DFT results

r²SCAN+rVV10 with HSE06 band edges gives monolayer MoSSe (Se side down) on CoSi2(111) (remark: this method failed a lab check: a barrier's change between two contacts, against spectra) an electron barrier of 1.37 eV and a hole barrier of 0.581 eV.
r²SCAN+rVV10 predicts that P42/mnm TaO2(100) on Cmc21 Si2N2O(010) has a shortest distance across of 1.62 Å and an interface dipole of -1.48 eV.
r²SCAN+rVV10 with HSE06 band edges gives the fcc Cu(100)/tetragonal ZnGeAs2(100) contact (remark: this method failed a lab check: a barrier's change between two metals on one substrate) an electron barrier of 0.574 eV and a hole barrier of 0.447 eV.
r²SCAN+rVV10 gives tetragonal NbP(103) grown on tetragonal TaP(103) a work of separation of 2.69 J/m², a shortest distance across of 2.55 Å and a contact potential of 0.0228 eV.
r²SCAN gives In3CuP2S2 (P-4m2) a net moment of 0.00 μB per atom.
r²SCAN+rVV10 gives cubic YB12(110) grown on cubic ZnS(110) a shortest distance across of 1.95 Å and an interface dipole of -0.238 eV.
r²SCAN+rVV10 gives rhombohedral RbLuS2(10-11) grown on chalcopyrite MgGeP2(110) a work of separation of 0.560 J/m², a shortest distance across of 2.30 Å and an interface dipole of -2.21 eV.
r²SCAN+rVV10 gives Al2InP3 (Imm2) an energy of formation of -0.60 eV per atom.
r²SCAN+rVV10 with HSE06 band edges predicts that P21/m In6S7(001) on Pnnm InS(010) has a valence offset (film less substrate) of 0.476 eV and a conduction offset (film less substrate) of -0.706 eV.
r²SCAN with HSE06 band edges predicts that the amorphous ZrO2–Ti3Nb interface (remark: a learned potential made the glass; doubtful) has a hole barrier of 4.12 eV.
r²SCAN+rVV10 with HSE06 band edges gives a cubic Mg2Sn(111)/cubic NaBr(100) heterostructure a valence offset (film less substrate) of 4.50 eV and a conduction offset (film less substrate) of -0.792 eV.
r²SCAN+rVV10 gives F-43m LiAlSi(110) on I-42d CuInS2(101) a work of separation of 1.34 J/m², a shortest distance across of 2.33 Å and an interface dipole of -0.973 eV.
r²SCAN+rVV10 gives the Sr(001)–Ti-terminated 211 MAX-type Ti2AlN(0001) interface a work of separation of 1.87 J/m², a work of adhesion (at most twice the metal's surface energy) of 0.837 J/m², a contact angle of 0 degrees and a spacing of 2.94 Å.
r²SCAN+rVV10 predicts that tetragonal CoPt(001) grown on tetragonal Hf3Te2(001) has a work of separation of 1.54 J/m², a shortest distance across of 2.55 Å and a contact potential of 0.392 eV.
r²SCAN+rVV10 gives SiO2(110) [I-42d] grown on orthorhombic SiSe2(110) a work of separation of 0.295 J/m², a shortest distance across of 1.64 Å and an interface dipole of -0.969 eV.
r²SCAN+rVV10 predicts that the VS2/1L MoSSe (S side down) junction has a unrelaxed work of separation of 0.343 J/m², a spacing of 3.13 Å, a work function of the contact of 5.69 eV and a change of vacuum level on adding the sheet of -0.881 eV.
r²SCAN+rVV10 gives orthorhombic CaTiO3(100) grown on monoclinic La2Si2O7(011), fit 2 a work of separation of 0.934 J/m², a shortest distance across of 2.28 Å and an interface dipole of 0.482 eV.
r²SCAN+rVV10 predicts that fcc Cu(100) grown on monoclinic ScNbO4(110), fit 2 has a shortest distance across of 2.06 Å and an interface dipole of 0.569 eV.
r²SCAN predicts that CuCo2Ge2 (P-6m2) has a smallest cell that fits InP(001) within 2% of 70 Å² and a strain at the best simple match to InP(001) of 5.7 %.
r²SCAN+rVV10 with HSE06 band edges predicts that P4mm PbTiO3(100) on P-4m2 AlInP2(100) [zincblende (110)] has a valence offset (film less substrate) of -1.44 eV and a conduction offset (film less substrate) of -0.766 eV.
r²SCAN gives a Mo3Ge/Si(110) Schottky contact an interface energy of 1.11 J/m².
r²SCAN+rVV10 with HSE06 band edges predicts that the CaF2-type NiSi2(110)/cubic RbI(110) contact, fit 3 (remark: this method failed a lab check: a barrier's change between two metals on one substrate) has an electron barrier of 1.86 eV and a hole barrier of 2.75 eV.
r²SCAN+rVV10 predicts that Fm-3m HfN(100) on Fm-3m TiC(100), fit 2 has a work of separation of 2.46 J/m², a shortest distance across of 2.40 Å and a contact potential of -2.09 eV.
r²SCAN+rVV10 gives face-centered cubic Al(111) grown on high-temperature hexagonal BaAl2O4(0001) (remark: this method failed a lab check: work of separation) a work of separation of 1.08 J/m².